LAK predicts that potassium magnesium carbonate (R-3m) has a formation energy of -2.10 eV/atom.